Computed values

Task: estimate the HISS result for GdCoPb₅ [P4/mmm] (-1% biaxial strain in the (001) plane).
Answer: theoretical band gap 0.00 eV